r2SCAN+U run on MnTiO4 (space group P2/c) finished: closest Mn–O contact distance = 1.90 Å, closest Ti–O contact distance = 1.93 Å
r2SCAN meta-GGA run on Y2TiFeSi2 (space group P-4m2) finished: closest Fe–Si contact distance = 2.58 Å, closest Ti–Si contact distance = 2.58 Å, closest Y–Si contact distance = 2.94 Å
r2SCAN+U+rVV10 run on NiBr2 (space group R-3m) finished: electron DOS mass m_de = 12 m0, effective conduction band density of states (300 K) = 1.1e+21 cm⁻³, ΔE to next CB (same spin) = 0.13 eV, m_h = 2.2 m0, m_h* (DOS) = 5.4 m0, N_V (300 K) = 3.1e+20 cm⁻³
r2SCAN+rVV10 run on WMo2Se2S4 (space group P-6m2) finished: closest Mo–S contact distance = 2.41 Å, closest W–Se contact distance = 2.51 Å